DFT results

rock salt Zn0.67Mg0.33O with uncompensated vacancies on 4.17% of the O sites (fully relaxed Zn32Mg16O46 supercell, one special quasi-random structure) was studied in LDA (remark: the same calculation in r2SCAN+rVV10 missed its lab check), where its relative energy with respect to the wurtzite phase equals 74.7 meV per formula unit. zinc blende GaN with Sr on 8.33% of the cation sites and Si on 8.33% of the cation sites (stress-free, one quasi-random Ga40Sr4Si4N48 cell) was studied in PBEsol (remark: not checked against measurements), where its relative energy with respect to the wurtzite phase equals -5.0 meV per formula unit. Within r²SCAN+rVV10, zinc-blende Al0.75Sc0.25N co-doped with 4.17% Hf on the cation sublattice and 4.17% C on the anion sublattice (fully relaxed Al34Sc12Hf2C2N46 supercell, one special quasi-random structure) (remark: not checked against measurements) is found to have a relative energy with respect to the wurtzite phase of 118.2 meV per formula unit. Within r²SCAN+rVV10, Ge-substituted Zn0.67Mg0.33O in the zinc blende structure, 4.17% of cation sites, charge-balanced by empty cation sites (4.17% of cation sites) (fully relaxed Zn28Mg16Ge2O48 supercell, one special quasi-random structure) (remark: not checked against measurements) is found to have a relative energy with respect to the wurtzite phase of 43.9 meV per formula unit.